Computed values

crystal; symmetry; method; result
lutetium iron carbide (LuFeC2); Amm2, no. 38; r2SCAN meta-GGA; "field gradient Vzz (Lu) 1.26 ×10²¹ V/m²; field gradient's asymmetry (Lu) 0.17; quadrupole coupling size (Lu) 106 MHz; highest NQR line (Lu) 22.7 MHz; field gradient Vzz (Fe) 7.00 ×10²¹ V/m²; field gradient's asymmetry (Fe) 0.89"
tantalum aluminum boride (Ta5AlB2); I4/mcm, no. 140; r2SCAN meta-GGA; "field gradient Vzz (Al) 0.54 ×10²¹ V/m²; field gradient's asymmetry (Al) 0.00; quadrupole coupling size (Al) 1.93 MHz; highest NQR line (Al) 0.578 MHz; field gradient Vzz (B) 0.68 ×10²¹ V/m²; field gradient's asymmetry (B) 0.09"